First-principles data

With HSE06 hybrid DFT, we obtain for an interstitial vanadium atom in elemental silicon (charge +2, spin 3/2, about Td symmetry, nucleus: Si with 4 Si at 2.35 to 2.36 Å, 4.53 Å from the atom with the most spin, mean of 12 alike) (remark: the isotropic part lacks core polarization) an isotropic part of the ²⁹Si hyperfine tensor of 0.52 MHz and a ²⁹Si anisotropic hyperfine parameter b (with A∥ = a + 2b) of 0.15 MHz.